We ran DFT-PBE on θ-Al2O3 (space group #12) and found that its mean distance from Al to its 4 nearest neighbours is 1.844 Å.
When SnHfGeSiO8 (space group #3) is calculated with DFT-r2SCAN (remark: doubtful), the hole mass (harmonic mean over directions) is 2.134 m_e.